DFT results

When N₂_ad → 2 N_ad on Rh(111) with a preadsorbed Cl layer of 7.0 atoms nm⁻² (periodic surface cell of 1.01 square nanometres) is calculated with rev-vdW-DF2 (remark: the layer rearranges into a higher form than its reference, and a lower one may exist), the transition-state N–N bond length for the bond being broken is 1.81 Å, the abs(ν_imag) at the TS, rigid slab is 530 cm⁻¹, the net charge on the adsorbate at the saddle point (Bader partitioning) is -0.93 e and the zero-point energy correction to the forward activation energy is -0.02 eV.
We ran rev-vdW-DF2 on the reaction N2* → 2 N* on Si-terminated C49-TiSi2(021) (axes a < c < b) and found that its transition-state N–N bond length for the bond being broken is 1.71 Å, its abs(ν_imag) at the TS, rigid slab is 479 cm⁻¹, its net charge on the adsorbate at the saddle point (Bader partitioning) is -2.99 e and its zero-point energy correction to the forward activation energy is -0.04 eV.
We ran rev-vdW-DF2 on the decomposition of surface-bound NHN to surface-bound NH and nitrogen adatom on Cu(111) and found that its transition-state N–N bond length for the bond being broken is 1.91 Å, its abs(ν_imag) at the TS, rigid slab is 435 cm⁻¹, its net charge on the adsorbate at the saddle point (Bader partitioning) is -1.23 e and its zero-point energy correction to the forward activation energy is -0.04 eV.